DFT results

1. Au, at 6 gigapascals: revPBE average DOS within approximately ±0.2 eV of the Fermi level 0.275 states/eV per atom, mean Fermi velocity ⟨v$_F$⟩ 13.67 10⁵ m/s
2. SiNbN2 [P3m1]: DFT-PBE average DOS within approximately ±0.2 eV of the Fermi level 0.658 states/eV per atom, mean Fermi velocity ⟨v$_F$⟩ 2.269 10⁵ m/s
3. trigonal PtAs$_2$ [P-3m1]: r2SCAN+rVV10 average DOS within approximately ±0.2 eV of the Fermi level 0.404 states/eV per atom, mean Fermi velocity ⟨v$_F$⟩ 10.74 10⁵ m/s
4. tetragonal PtRhW$_6$ [P4/mmm], ε$_{biax}$ = +1% in the (001) plane: DFT-PBEsol average DOS within approximately ±0.2 eV of the Fermi level 0.894 states/eV per atom, elastic strain energy 2.548 meV atom⁻¹, mean in-plane stress σ$_∥$ (positive = tensile) 2.771 GPa
5. orthorhombic WTaC$_2$ [Imm2]: DFT-PBEsol average DOS within approximately ±0.2 eV of the Fermi level 0.569 states/eV per atom, mean Fermi velocity ⟨v$_F$⟩ 3.361 10⁵ m/s
6. tetragonal Pb$_2$Pd [I4/mcm], ε$_{biax}$ = +0.5% in the (001) plane: DFT-PBE average DOS within approximately ±0.2 eV of the Fermi level 0.514 states/eV per atom, elastic strain energy 0.369 meV atom⁻¹, mean in-plane stress σ$_∥$ (positive = tensile) 0.495 GPa
7. monoclinic Ni$_2$Pt$_2$SiGe$_3$ [Pm], ε$_{biax}$ = +2% in the (001) plane: DFT-PBEsol average DOS within approximately ±0.2 eV of the Fermi level 0.318 states/eV per atom, elastic strain energy 7.622 meV atom⁻¹, mean in-plane stress σ$_∥$ (positive = tensile) 4.265 GPa
8. monoclinic PdPt$_3$GeSi$_3$ [Pm], ε$_{biax}$ = +1% in the (010) plane: rev-vdW-DF2 average DOS within approximately ±0.2 eV of the Fermi level 0.260 states/eV per atom, elastic strain energy 2.007 meV atom⁻¹, mean in-plane stress σ$_∥$ (positive = tensile) 1.967 GPa
9. monoclinic PtNbS$_4$ [P2/m]: PBE+D3(BJ) average DOS within approximately ±0.2 eV of the Fermi level 0.619 states/eV per atom
10. IrCu [P-6m2]: DFT-PBEsol average DOS within approximately ±0.2 eV of the Fermi level 1.187 states/eV per atom, mean Fermi velocity ⟨v$_F$⟩ 3.033 10⁵ m/s, Hill shear modulus 95.71 GPa, polycrystalline Young's modulus (Hill) 256.5 GPa, c$_{11}$ 472.4 GPa, c$_{12}$ 228.4 GPa
11. VW3CN3 [P3m1]: DFT-PBE average DOS within approximately ±0.2 eV of the Fermi level 0.437 states/eV per atom
12. tetragonal SnFe$_4$Ti$_2$C [P4/mmm]: DFT (r2SCAN) (remark: doubtful: the average over energy may be far from the value at the Fermi level itself, and can even change the other way) average DOS within approximately ±0.2 eV of the Fermi level 0.132 states/eV per atom
13. monoclinic Sn$_5$Ge$_3$ [Cm], Cm configuration, 75% heteroatomic pairs: DFT-PBEsol average DOS within approximately ±0.2 eV of the Fermi level 0.069 states/eV per atom
14. TiN: TPSS average DOS within approximately ±0.2 eV of the Fermi level 0.396 states/eV per atom, mean Fermi velocity ⟨v$_F$⟩ 7.482 10⁵ m/s
15. rhombohedral MoNbCN [R3m], ε$_{biax}$ = -3% in the (0001) plane: DFT (LDA) average DOS within approximately ±0.2 eV of the Fermi level 0.366 states/eV per atom, mean Fermi velocity ⟨v$_F$⟩ 5.449 10⁵ m/s
16. tetragonal NiRhRu [I4mm]: LAK average DOS within approximately ±0.2 eV of the Fermi level 1.176 states/eV per atom, mean Fermi velocity ⟨v$_F$⟩ 3.894 10⁵ m/s
17. monoclinic PtTi$_3$Si$_4$ [Pm], -4.5% uniaxial deformation along [001], cell otherwise fixed: RPBE average DOS within approximately ±0.2 eV of the Fermi level 0.609 states/eV per atom
18. orthorhombic NbZrPb$_2$O$_6$ [Pmm2]: r2SCAN+rVV10 average DOS within approximately ±0.2 eV of the Fermi level 0.269 states/eV per atom
19. trigonal SnNiIn$_2$ [P3m1], at 8 gigapascals: DFT-PBE average DOS within approximately ±0.2 eV of the Fermi level 0.501 states/eV per atom
20. Cu2Sb [P4/nmm], -0.5% uniaxial strain along [110]: DFT-PBEsol average DOS within approximately ±0.2 eV of the Fermi level 0.286 states/eV per atom, elastic strain energy 0.111 meV atom⁻¹, tension-positive uniaxial stress -0.438 GPa
21. rhombohedral AlCu$_2$Ag [R3m]: DFT-PBE average DOS within approximately ±0.2 eV of the Fermi level 0.274 states/eV per atom, mean Fermi velocity ⟨v$_F$⟩ 8.584 10⁵ m/s
22. rhombohedral Co$_2$PF [R-3m]: DFT (LDA) average DOS within approximately ±0.2 eV of the Fermi level 0.711 states/eV per atom, mean Fermi velocity ⟨v$_F$⟩ 2.643 10⁵ m/s
23. WReS2Te2 [P-6m2]: DFT-PBE average DOS within approximately ±0.2 eV of the Fermi level 0.336 states/eV per atom
24. cubic In [I-43d], ε$_{biax}$ = -3% in the (001) plane: DFT-PBEsol average DOS within approximately ±0.2 eV of the Fermi level 0.487 states/eV per atom, mean in-plane stress σ$_∥$ (positive = tensile) -0.843 GPa
25. orthorhombic CoSnH$_3$ [Cmcm]: DFT-PBE average DOS within approximately ±0.2 eV of the Fermi level 0.487 states/eV per atom
26. monoclinic AgAu$_2$Co [C2/m], under uniaxial strain of +1.6% in the [100] direction: DFT-PBEsol average DOS within approximately ±0.2 eV of the Fermi level 1.028 states/eV per atom, mean Fermi velocity ⟨v$_F$⟩ 2.759 10⁵ m/s, spin polarization near E$_F$ -70.44 %, maximum local spin moment 1.746 Bohr magnetons, elastic strain energy 1.311 meV atom⁻¹, tension-positive uniaxial stress 1.624 GPa
27. trigonal Ta$_2$N$_3$ [P-3m1], in the V$_2$N$_3$ lattice: DFT-PBEsol average DOS within approximately ±0.2 eV of the Fermi level 0.237 states/eV per atom
28. Ti2AlAs3 [P-6m2]: DFT-PBE average DOS within approximately ±0.2 eV of the Fermi level 0.479 states/eV per atom
29. tetragonal Cu$_4$RbS$_3$ [P4/mmm]: WC average DOS within approximately ±0.2 eV of the Fermi level 0.480 states/eV per atom
30. LiRh [P-6m2]: PBEsol+SOC average DOS within approximately ±0.2 eV of the Fermi level 0.777 states/eV per atom, mean Fermi velocity ⟨v$_F$⟩ 4.078 10⁵ m/s
31. monoclinic PdCo [C2/m], ε$_{biax}$ = -1% in the (100) plane: DFT-PBE average DOS within approximately ±0.2 eV of the Fermi level 1.141 states/eV per atom, mean Fermi velocity ⟨v$_F$⟩ 2.700 10⁵ m/s, spin polarization near E$_F$ -77.74 %, maximum local spin moment 1.954 Bohr magnetons, elastic strain energy 2.834 meV atom⁻¹, mean in-plane stress σ$_∥$ (positive = tensile) -3.610 GPa; vs lab value: unstrained PdCo (phase not stated): ordered moment 1.97 μB (for Co, neutron diffraction)
32. PtCu6 [R-3m], -3% biaxial strain in the (0001) plane: DFT-PBEsol average DOS within approximately ±0.2 eV of the Fermi level 0.315 states/eV per atom, mean in-plane stress σ$_∥$ (positive = tensile) -13.01 GPa